DFT results

elemental silicon in Fd-3m, (111) cleavage with Pb replacing Si atoms at the fracture plane, lead sheet concentration 1.95/nm², equivalent to 1 in every 4 primitive planar cells, neutral supercell, split at an interlayer distance of 2.36 Å
functional: r²SCAN
traction (at a rigid opening of 0.25 Å): 15.9 GPa
traction (at a rigid opening of 0.45 Å): 20.1 GPa
traction (at a rigid opening of 0.6 Å): 20.8 GPa
traction (at a rigid opening of 0.65 Å): 20.7 GPa
traction (at a rigid opening of 0.9 Å): 19.2 GPa
traction (at a rigid opening of 1.4 Å): 12.8 GPa

cobalt metal in P6$_3$/mmc, (0001) cleavage with Sc replacing Co atoms at the fracture plane, scandium sheet concentration 4.78/nm², equivalent to 1 in every 4 primitive planar cells, neutral supercell, split at an interlayer distance of 1.98 Å
functional: GGA-PBEsol
traction (at a rigid opening of 0.25 Å): 24.6 GPa
traction (at a rigid opening of 0.45 Å): 31.4 GPa
traction (at a rigid opening of 0.56 Å): 32.1 GPa
traction (at a rigid opening of 0.65 Å): 31.7 GPa
traction (at a rigid opening of 0.9 Å): 27.9 GPa
traction (at a rigid opening of 1.4 Å): 17.4 GPa

Fe in Im-3m, cleavage through a sheet of Ni on Fe sites in the (110) plane, 4.55 Ni per nm² or 1 per 4 primitive cells of the plane, neutral cell, cut between atomic planes 1.97 Å apart
functional: GGA-PBEsol
traction (at a rigid opening of 0.25 Å): 28.2 GPa
traction (at a rigid opening of 0.45 Å): 36.3 GPa
traction (at a rigid opening of 0.56 Å): 37.3 GPa
traction (at a rigid opening of 0.65 Å): 36.9 GPa
traction (at a rigid opening of 0.9 Å): 32.3 GPa
traction (at a rigid opening of 1.4 Å): 19.9 GPa

cobalt disilicide in Fm-3m, cleavage along the (111) plane, cubic fluorite phase, cleavage between two adjacent Si planes spaced 1.53 Å apart
functional: r²SCAN
traction (at a rigid opening of 1.4 Å): 8.17 GPa
traction (at a rigid opening of 1.9 Å): 2.68 GPa
traction (at a rigid opening of 2.6 Å): 1.37 GPa
traction (at a rigid opening of 3.6 Å): 0.42 GPa

barium difluoride in Fm-3m, cleavage along the (110) plane, cubic fluorite lattice, fracture between atomic layers initially separated by 2.19 Å, both terminating layers containing barium and fluorine
functional: r²SCAN
traction (at a rigid opening of 1.05 Å): 5.75 GPa
traction (at a rigid opening of 1.4 Å): 4.06 GPa
traction (at a rigid opening of 1.9 Å): 2.33 GPa
traction (at a rigid opening of 2.6 Å): 0.99 GPa
traction (at a rigid opening of 3.6 Å): 0.31 GPa

tantalum mononitride in Fm-3m, cleavage along the (100) plane, cleavage across an interplanar gap of 2.20 Å, exposing Ta and N atoms on each side
functional: r²SCAN
remark: in r2SCAN the structure is unstable, or nearly so, even before it's strained; r2SCAN probably overstates the clean faces' magnetism
traction (at a rigid opening of 1.4 Å): 5.04 GPa
traction (at a rigid opening of 1.9 Å): 5.00 GPa
traction (at a rigid opening of 2.6 Å): 4.52 GPa
traction (at a rigid opening of 3.6 Å): 2.22 GPa

boron nitride in F-43m, cleavage along the (110) plane, cleavage across an interplanar gap of 1.28 Å, exposing B and N atoms on each side
functional: r²SCAN
traction (at a rigid opening of 0.15 Å): 57.6 GPa
traction (at a rigid opening of 0.3 Å): 83.8 GPa
traction (at a rigid opening of 0.45 Å): 90.8 GPa
traction (at a rigid opening of 0.6 Å): 86.3 GPa
traction (at a rigid opening of 0.8 Å): 71.2 GPa
traction (at a rigid opening of 1.05 Å): 48.7 GPa

ZnS in F-43m, cleavage on the (111) plane, cut between atomic planes 2.34 Å apart, with Zn outermost on one side and S on the other
functional: r²SCAN
traction (at a rigid opening of 0.15 Å): 9.42 GPa
traction (at a rigid opening of 0.3 Å): 14.2 GPa
traction (at a rigid opening of 0.45 Å): 16.4 GPa
traction (at a rigid opening of 0.6 Å): 17.1 GPa
traction (at a rigid opening of 0.8 Å): 16.6 GPa
traction (at a rigid opening of 1.05 Å): 14.9 GPa